WCl4 (C2/m, no. 12)
functional: B3LYP
spin moment of W: 0.00 μB